[r2SCAN+rVV10] OH-terminated amorphous SiO2 (4.1 OH nm⁻²), reaction [C2H5O]* + MoO2Cl2 → Cl* + [C2H5O]MoO2Cl at a full inhibitor layer of ethanol (bound by EtOH + OH* → C2H5O* + H2O; 3.4 per nm²), 1.45 nm² cell (remark: not checked against measurements; an unconfirmed saddle; one patch of a glass that a learned potential made; the slab has a lower form): TS energy relative to separated reactants = 0.54 eV, activation barrier from the adsorbed state = 1.11 eV